Calculated properties

[LDA] (11-20) Cd5STe4 surface in R3m, slab thickness = 8.9 Å: electron affinity (EA) = 4.19 eV